Computed values

formula; symmetry; method; mean linear thermal expansion at 300 K by r2SCAN [10⁻⁶/K]; mean Grüneisen parameter at 300 K by r2SCAN
elpasolite K2LiAlF6; -; r²SCAN, quasi-harmonic to first order; 32.1; 1.79
orthorhombic NaOH; #57; r²SCAN+rVV10, quasi-harmonic to first order; 39.3; 1.62